Computed values

crystal  space group  case  theory  remark  result
Ge<sub>3</sub>As<sub>4</sub>  Fd-3m  -  PET-OMAD-S (machine-learned potential)  without LO-TO splitting  highest-frequency Γ mode without LO–TO splitting 234 cm^-1
In<sub>3</sub>GaP<sub>4</sub>  Amm2  +1.12% shear deformation between [100] and [010]  DFT-PBEsol  -  average nearest-neighbour interatomic distance 2.453 Å; shortest P nearest-neighbour distance 2.389 Å; maximum first-shell P–neighbour separation r<sub>max</sub> 2.563 Å
Hf4ZrSe10  P-3m1  +1.2% biaxial strain in the (0001) plane  optB88-vdW  doubtful: the gap is so narrow that the bands may be inverted  electron effective mass 0.51 m₀
InSc<sub>2</sub>AlN<sub>4</sub>  P-4m2  -  DFT-PBEsol  -  volume 14 Å3/atom
Ba2RuTaO6  P4/mmm  -  DFT-PBE  -  DOS within ~0.2 eV of E<sub>F</sub> 0.283 states/eV per atom; DOS spin polarization near E<sub>F</sub> -28.27 %; largest atomic spin magnetic moment 0.757 μB
TaNbP<sub>2</sub>  Imm2  -  PET-OMAD-S (machine-learned potential)  -  lowest q = 0 optical phonon frequency ν<sub>opt</sub> (minus sign if imaginary) 146.2 cm^-1
Co<sub>6</sub>TiSiGe<sub>5</sub>  P6mm  uniaxial strain ε = -0.75% along [0001]  DFT-PBEsol  -  net spin moment 0.0 μB per atom
TiAu  Pmma  at 9 GPa  DFT (LDA)  -  net spin moment 0.1 μB per atom